Task: estimate the r²SCAN+rVV10 result for 2,2,6,6-tetramethyl-3,5-heptanedione (enol) adsorbed on Ru(0001), with a quarter layer of O in hcp hollows (2×2) (coverage 0.57 per nm², intact).
Answer: net charge of the adsorbed species by Bader partitioning 0.05 e and adsorption-induced work function change -1.15 eV